Computed values

The Rh_Cu + C_i defect complex in Cu [#225] (108-site supercell, pair separation 4.07 Å, 1 common host neighbor, C coordinated by 6 Cu) was studied in r²SCAN, where its relaxation volume change ΔV$_{rel}$ on pairing equals 0.1 Å^3, its maximum displacement d$_{max}$ of the host atoms equals 0.15 angstrom, its net Bader charge of rhodium equals -0.43 e, its d$_{min}$(Rh-Cu) equals 2.52 angstrom, its offset Δr(Rh) from the lattice site equals 0.04 angstrom and its net Bader charge of carbon equals -0.93 e.
The Ta_Al + O_i defect complex in Al [#225] (3.49 Å pair in a 108-site cell, 2 host atoms common to both first shells, O–Al coordination number 4) was studied in r²SCAN, where its relaxation volume change ΔV$_{rel}$ on pairing equals 0.9 Å^3, its maximum displacement d$_{max}$ of the host atoms equals 0.21 angstrom, its net Bader charge of tantalum equals -1.01 e, its d$_{min}$(Ta-Al) equals 2.78 angstrom, its offset Δr(Ta) from the lattice site equals 0.07 angstrom and its net Bader charge of oxygen equals -1.86 e.